Computed values

1. rhombohedral Ba2NCl (#166), Te at the Cl position (Te(Cl)), substitution level 1/7: r²SCAN+D3(BJ) M_tot per cell 1 Bohr magnetons, largest single-site spin moment (m_max) 0.158 Bohr magnetons
2. Ca4NiO6 (R-3c), Pt substituting for Ni, 1 in 4: DFT-r2SCAN substitution energy 0.67 eV